Computed values

[r²SCAN+rVV10 with HSE06 band edges] Bi2O2Se(103) (I4/mmm)/NaInSe2(10-14) (R-3m) junction: hole barrier from the film into the substrate = 0.13 eV
[r²SCAN+rVV10 with HSE06 band edges] Cmcm YBO3(100) on Cmcm SnSe(010): hole barrier from the film into the substrate = -3.22 eV, electron barrier from the substrate into the film = 3.41 eV
[r²SCAN+rVV10 with HSE06 band edges] Pna21 LiB3O5(210) on Pna21 ZnGeN2(010): hole barrier from the film into the substrate = -1.89 eV, electron barrier from the substrate into the film = 3.27 eV
[r²SCAN+rVV10 with HSE06 band edges] TiO2(112) (I41/amd)/TiP2S6(100) (Fdd2) junction: hole barrier from the film into the substrate = -2.20 eV, electron barrier from the substrate into the film = -0.94 eV